DFT results

* low-cristobalite SiO2(101) with 4.9 single silanol groups per square nanometre, reaction O-Co(C5H5)* + N2H4 → O-Co(NHNH2)* + CpH (co-reactant's ligand exchange; following O-H* + CoCp2 → O-Co(C5H5)* + CpH; the grafted Co is bonded to one O and one OH of the surface), 1.63 nm² cell: r2SCAN+rVV10 (remark: this method missed its lab check on barriers; a lower path may exist; a spin crossing wasn't calculated; the reference surface isn't in its lowest form) barrier height referenced to the adsorbed state 1.54 eV, Eb,rev referenced to the adsorbed products 0.63 eV